{"formula": "bare rutile SnO2(110)", "case": "ordered monolayer of the thiol C11H25NS (R-SH → RS* + H*, R = 11-aminoundecyl, H* on a surface anion), 4.66 molecules per nm², 2 per cell", "xc": "rev-vdW-DF2", "remark": "this kind of calculation missed its lab check; sensitive to the slab's thickness; such changes were mostly too negative; may be far off, as the layer closes the slab's gap", "vacuum level shift ΔE_vac on coating, excluding band bending [eV]": -2.78}
{"formula": "anatase TiO2 co-doped with 1 Y and 1 V on Ti sites per 16 formula units", "case": "most favorable arrangement found, P1 symmetry, no external stress, a ≤ b in the ideal anatase frame", "xc": "PBEsol", "remark": "the same calculation in r2SCAN+rVV10 missed its lab check; the cell is polar, so this may be a frozen ferroelectric's response", "soft-mode frequency along the a axis [1/cm]": 247, "soft TO mode frequency for E ∥ b [1/cm]": 239, "soft-mode wavenumber along c [1/cm]": 303, "soft-mode fraction of the ionic dielectric tensor component ε_ion,aa": 0.22, "Δε_soft/ε_ion along b": 0.42, "ratio of the soft-mode dielectric strength to the ionic permittivity along c": 0.16}
{"formula": "AlHI2* → AlHI* + I* on the Al-terminated NiAl(100) surface", "xc": "rev-vdW-DF2", "remark": "this method puts whole depositions too far uphill", "reaction energy E_rxn, non-interacting separate adsorbates [eV]": -0.34}
{"formula": "clean Ta(110)", "case": "surface Ta atom (bonded to 10 Ta, and to Cl of the adsorbate; level with the adsorbate-free surface's top heavy atom; one of 4 alike) beside the adsorbed product of the step BCl3 → BCl2* + Cl*, adsorption density 0.81 nm⁻²", "xc": "r2SCAN on r2SCAN+rVV10 geometries", "remark": "the product may have lower forms", "atoms-in-molecules (AIM) charge on Ta in the ground state [e]": 0.04, "Bader charge on Ta in the core-hole state, including the charge of the hole [e]": -0.63, "full span of initial-state Ta 4f7/2 XPS shifts within the set of like atoms (highest − lowest) [eV]": 0.09}
{"formula": "gallium nitride", "case": "Vac_N-O_N pair, total spin moment of 1 μB in the +1 charge state and 0 μB in the 0 charge state", "xc": "DD-r2SCAN", "remark": "such values missed their lab check", "PL band width W(0 K) for hole capture by the 0 state [eV]": 0.41}
{"formula": "CH3CH2CH2 adsorbed at the Si-terminated ZrSi2(021) surface, indexed with c < a < b", "xc": "rev-vdW-DF2", "net Bader charge of the adsorbate [e]": -0.66, "work function change upon adsorption at one adsorbate per 0.92 nm² [eV]": -0.49, "highest adsorbate normal-mode frequency (harmonic approximation) [1/cm]": 3009}
{"formula": "the reaction CoH(PF3)4* → Co(PF3)4* + H* on Si-terminated CoSi2(111) precovered with 6.1 Si per nm²", "case": "1.49 nm² cell", "xc": "harmonic transition-state theory on r2SCAN+rVV10//rev-vdW-DF2", "remark": "the same calculation in rev-vdW-DF2 missed its lab check on clean surfaces' barriers; the surface itself rearranges; the barrier may be too low, as DFT didn't follow the whole path", "log10(k_rev/s⁻¹) at 300 °C, per site at unit coverages": -4.5}
{"formula": "exit-channel complex of the protolysis Al(CH3)2Cl(g) + H2O2(g) → Al(CH3)(OOH)Cl(g) + CH4(g)", "case": "multiplicity: singlet", "xc": "ωB97X-D3(BJ)", "hydrogen–carbon distance for the bond that the reaction forms [Å]": 1.10, "Mayer bond order of the H–C bond formed in the reaction": 0.97}
{"formula": "amorphous In-Ga-Zn oxide (In:Ga:Zn = 2:1:1)", "case": "O atom (neighbours Zn at 1.83 Å (which has 3 O), Zn at 1.95 Å (5 O), Zn at 1.97 Å (4 O); 2.78 Å from the defect) at interstitial H (charge -1; as H on metal; nearest metals In at 1.8 Å, In at 2.7 Å, Zn at 2.8 Å, Zn at 2.9 Å and Zn at 3.5 Å)", "xc": "r2SCAN", "remark": "such values missed their lab check; a learned potential made the glass; usually not the lowest form at this charge", "¹⁷O quadrupole coupling constant (C_Q) [MHz]": -4.01, "asymmetry ηQ of the quadrupole coupling tensor": 0.73}
{"formula": "diamond (carbon)", "case": "Be_C-Al_C pair, charge 0, spin 1/2, about Cs symmetry, nucleus: C with 3 C at 1.51 to 1.58 Å, 1 Be at 1.64 Å and 1 Al at 2.17 Å, 4.11 Å from the atom with the most spin", "xc": "r2SCAN on HSE06 geometries", "remark": "in a test radical the isotropic part was over 25% off the all-electron value", "¹³C Fermi contact term a [MHz]": 10.7, "dipolar part of the ¹³C hyperfine interaction, (A∥ − A_iso)/2 [MHz]": 4.76}
{"formula": "transition state in the aqueous cleavage of the Si-C bond of Si(OSiH3)(OH)2-CH3 (a cluster model of a low-k organosilicate) by H3PO4", "case": "3 further explicit waters, etchant at 1 mol/L, direct path with no adduct; at this point: Si-O forms, Si-C breaks and 3 H transfers", "xc": "ωB97M-V/SMD//B3LYP-D4", "Si-C WBO (bond to leaving group)": 0.43, "central Si atomic charge (IAO) [e]": 1.82, "net atomic charge of the leaving C from IAO population analysis [e]": -0.92, "Wiberg bond order of the Si–O bond being formed": 0.48}
{"formula": "zinc blende aluminum phosphide", "case": "Rh_Al defect", "xc": "r2SCAN", "closest rhodium–phosphorus distance, charge state +2 [Å]": 2.30, "displacement of Rh from the lattice site in charge state +2 [Å]": 0.05, "closest rhodium–phosphorus distance, charge state +1 [Å]": 2.31, "displacement of Rh from the lattice site in charge state +1 [Å]": 0.05}
{"formula": "3C-silicon carbide", "sg": "F-43m", "case": "Vac_C-B_C pair, 3C polytype, charge 0, spin 1/2, about Cs symmetry, nucleus: C with 4 Si at 1.86 to 1.90 Å, 4.83 Å from the atom with the most spin, mean of 2 alike", "xc": "DD-PBE0 on HSE06 geometries", "¹³C Fermi contact term a [MHz]": 19.4, "dipolar part of the ¹³C hyperfine interaction, (A∥ − A_iso)/2 [MHz]": 3.44, "Voronoi spin population of the atom [electrons]": 0.034}
{"formula": "rocksalt MgO with 4 Y_Mg and 2 V_Mg per 16 f.u.", "case": "minimum-energy configuration among those sampled, fully optimized, C2 symmetry, a ≤ b ≤ c in pseudocubic notation", "xc": "LDA", "remark": "not checked against measurements; includes local shifts around the defects", "mean Mg polar displacement along the a axis [Å]": 0.000, "b component of the average Mg polar displacement [Å]": 0.005, "average Mg polar off-centering along c [Å]": 0.005, "polarization estimated from nominal ionic charges [μC cm⁻²]": 0.3}
{"formula": "added boron atom in amorphous Ti35Al15N50", "case": "single periodic cell, highest barrier point of the easiest cell-spanning diffusion path, surrounded by N at 1.36 Å and three Ti at 2.14, 2.21, 2.40 Å, static energies without ZPE", "xc": "RPBE on rescaled r2SCAN geometries", "remark": "not checked against measurements; the glass itself settled at a site, which makes this unsure; the glass itself settled at a saddle, which makes this unsure; a most stable site has a host atom moved to another place, and a lower one may have been missed; for H in metallic glasses such barriers are mostly above the measured ones; a learned potential made the glass", "diffusion barrier [eV]": 3.12}
{"formula": "wurtzite ZnO", "sg": "P63mc", "case": "Ni on Zn's site, charge 0, spin 1, about Cs symmetry, nucleus: O with 1 Ni at 1.97 Å and 3 Zn at 1.97 to 1.98 Å, 1.97 Å from the atom with the most spin", "xc": "HSE06", "p-orbital spin population in the atom's PAW sphere [electrons]": 0.042}
{"formula": "α-quartz silica", "sg": "P3221", "case": "K_i-C_O pair, charge +1, spin 1, about C1 symmetry, nucleus: Si with 3 O at 1.59 to 1.63 Å and 1 C at 1.82 Å, 1.82 Å from the atom with the most spin", "xc": "DD-PBE0 on HSE06 geometries", "Voronoi spin population of the atom [electrons]": 0.033}
{"formula": "C_O with added H near the a-HfO2/a-InGa3Zn2O8 interface", "case": "within non-crystalline InGa3Zn2O8, 6.8 Å from interface no. 2", "xc": "HSE06", "remark": "one site in one model", "integrated spin density in charge state +3 [μB]": 0.00}
{"formula": "monoclinic Al7BN8", "sg": "Cm", "case": "Zn_i defect, alloy with ordered site occupancies", "xc": "r2SCAN with HSE06 band edges", "remark": "a lower state may be missing; the guest may have taken a host atom's site; a further charge may be stable", "lowest thermodynamically stable charge state [e]": 0.00}
{"formula": "vacancy on the Si sublattice at the Mo/Si-terminated (110) facet of MoSi2 (C11b)", "case": "unreconstructed", "xc": "RPBE + transition-state theory with r2SCAN vibrations", "remark": "the same calculation in r2SCAN missed its lab check on pure metals' adatoms; this ideal face wouldn't be stable in equilibrium", "log10 D_defect (cm²/s) at 300 °C, ⊥ [-110]": -7.3}
{"formula": "Zn-site-doped ZnO (P63mc, [Ge]/([Ge]+[Zn]) = 2.78%, N_Ge = 1.2×10²¹ cm⁻³)", "case": "without spin-orbit coupling, r2SCAN cell size and shape kept as before doping, periodically spaced neutral dopants, local point group 3m", "xc": "HSE06 on r2SCAN geometries", "remark": "not checked against measurements; another form is close in energy, and other methods may prefer it", "Fermi level position above the CBM (pristine host, same electron density, compensating jellium) [eV]": 1.751}
{"formula": "bond cleavage in HCOOH* yielding COOH* and H* on the (211) facet of Rh after preadsorption of 1.7 C5H4Et per nm²", "case": "in-plane cell area 1.78 nm²", "xc": "optB88-vdW//rev-vdW-DF2", "remark": "the same calculation in rev-vdW-DF2 missed its lab check on clean surfaces' barriers; any barrier to entering the layer is left out", "transition-state energy relative to the gas-phase reactant [eV]": -0.82}
{"formula": "wurtzite AlN", "sg": "P63mc", "case": "Pd on Al's site, charge 0, spin 3/2, about C3v symmetry, nucleus: Al with 4 N at 1.86 to 1.90 Å, 3.14 Å from the atom with the most spin, mean of 6 alike", "xc": "HSE06", "²⁷Al CQ [MHz]": -2.19, "asymmetry of the EFG tensor": 0.48, "Voronoi spin population of the atom [electrons]": 0.009, "Nd↑ − Nd↓ in the atom's PAW sphere [electrons]": 0.004}
{"formula": "the transition state of the gas-phase silylation Rh(acac)(cod) + SiH2Cl2 → Rh(SiHCl2)(cod) + Hacac", "case": "singlet path, step 2 of 2; Hacac: acetylacetone (enol), acac: acetylacetonate, cod: 1,5-cyclooctadiene", "xc": "ωB97X-D3(BJ)", "hydrogen–oxygen distance for the bond that the reaction forms [Å]": 1.74, "Mayer bond order of the H–O bond formed in the reaction": 0.08}